Calculated properties

## C10H18Br2N4S2Sn [P-1], +1.2% uniaxial strain along [010]
optB88-vdW results
remark: doubtful: the cells may differ in a second way, such as a distortion that only some of them made, so their differences needn't come from the stated change
hole mass (harmonic mean over directions): 5.119 m_e

## SnBrI [Pnma], ε_biax = +0.5% in the (001) plane
LDA results
hole mass (harmonic mean over directions): 0.563 m_e

## LiNa2VSe4 [I-42m]
GGA-PBEsol results
hole mass (harmonic mean over directions): 0.614 m_e

## AgGaSO [P1], P1 atomic arrangement with 60% mixed pairs
r²SCAN results
remark: doubtful
hole mass (harmonic mean over directions): 1.444 m_e

## C5H10CdN4O4S2 [P212121], at p = 6 GPa
r²SCAN+D4 results
remark: doubtful
hole mass (harmonic mean over directions): 3.328 m_e

## AgLuS2 [R-3m]
GGA-PBEsol results
hole mass (harmonic mean over directions): 0.313 m_e
shear modulus (Hill average): 17.18 GPa
Young's modulus (Hill average): 48.12 GPa
elastic constant C11: 144.3 GPa
elastic constant C12: 60.93 GPa

## CS2 (carbon bisulfide) [P42/mnm]
r²SCAN+D3(BJ) results
remark: doubtful
hole mass (harmonic mean over directions): 0.956 m_e

## SnAt2 [R-3m], on the lattice of PbAt2
r²SCAN+rVV10+SOC results
hole mass (harmonic mean over directions): 0.268 m_e

## CaF2 [Fm-3m], +1% uniaxial strain along [111]
GGA-PBEsol results
hole mass (harmonic mean over directions): 1.963 m_e
energy relative to the unstrained cell: 0.353 meV/atom
uniaxial stress, positive in tension: 0.848 GPa

## C10H24N2O4 [C2/m]
HSE06+D3(BJ) results
remark: doubtful
hole mass (harmonic mean over directions): 4.851 m_e

## RbCO [I4/mmm]
mTASK results
remark: doubtful
hole mass (harmonic mean over directions): 3.682 m_e

## AlB2N3 [P63/m]
r²SCAN+rVV10 results
hole mass (harmonic mean over directions): 1.243 m_e

## SrCdCr2O8 [I-4m2]
GGA-PBEsol results
remark: doubtful
hole mass (harmonic mean over directions): 5.392 m_e

## CsRbMg2Bi2 [P4mm]
GGA-PBEsol results
hole mass (harmonic mean over directions): 0.387 m_e

## Zr3Pt4As4 [I-42m], keeping the Zr3Pt4Sb4 lattice
r²SCAN+D3(BJ) results
remark: doubtful
hole mass (harmonic mean over directions): 0.342 m_e

## YScGaN3 [Imm2], at p = 5 GPa
r²SCAN results
hole mass (harmonic mean over directions): 0.503 m_e

## Sn3Se5Te [R3]
r²SCAN+D3(BJ) results
hole mass (harmonic mean over directions): 0.712 m_e

## BaLaFeSnO6 [Pc]
r²SCAN+rVV10 results
remark: not the ground state; doubtful
hole mass (harmonic mean over directions): 1.443 m_e

## C30H12O4 [P-1], at p = 8 GPa
r²SCAN+D3(BJ) results
hole mass (harmonic mean over directions): 0.906 m_e

## monoclinic yttrium(III) oxide, ε_biax = +3% in the (010) plane
GGA-PBEsol results
hole mass (harmonic mean over directions): 1.295 m_e
energy relative to the unstrained cell: 18.75 meV/atom
mean in-plane stress, positive in tension: 7.521 GPa

## Ni2BrCl3 [P-1], P-1 atomic arrangement with 50% mixed pairs
MS1 results
remark: doubtful
hole mass (harmonic mean over directions): 5.473 m_e

## C4H9PO4S [Pc]
r²SCAN+D3(BJ) results
hole mass (harmonic mean over directions): 1.757 m_e

## InSbF6 [C2/m], +3% axial strain along [100] at fixed cross-section
GGA-PBEsol results
remark: doubtful
hole mass (harmonic mean over directions): 1.127 m_e

## Pb5S2SeTe2 [I4mm], ε_biax = +2% in the (110) plane
AK13 results
hole mass (harmonic mean over directions): 0.331 m_e

## ZnN6 [C2]
AM05 results
hole mass (harmonic mean over directions): 2.173 m_e

## MgTiO3 (magnesium titanium trioxide) [P4mm]
r²SCAN+rVV10 results
remark: doubtful
hole mass (harmonic mean over directions): 1.399 m_e

## W3MoO12 [I4mm]
vdW-DF3-opt1 results
remark: doubtful
hole mass (harmonic mean over directions): 1.646 m_e

## CsCaP [P4/nmm]
GGA-PBEsol results
hole mass (harmonic mean over directions): 1.020 m_e
shear modulus (Hill average): 12.65 GPa
Young's modulus (Hill average): 32.30 GPa
elastic constant C11: 50.15 GPa
elastic constant C12: 8.28 GPa

## LuTaO4 [I41/a], at 20 GPa
GGA-PBEsol results
hole mass (harmonic mean over directions): 1.784 m_e

## Li2HCl [R-3m], ε_biax = +1% in the (0001) plane
GGA-PBEsol results
hole mass (harmonic mean over directions): 0.752 m_e
energy relative to the unstrained cell: 0.297 meV/atom
mean in-plane stress, positive in tension: 0.861 GPa

## Mg2Cd8S6TeSe3 [Pm], at p = 2 GPa
GLLB-SC results
hole mass (harmonic mean over directions): 0.567 m_e

## CuH3NBr [P21]
OFR2 results
remark: doubtful
hole mass (harmonic mean over directions): 4.464 m_e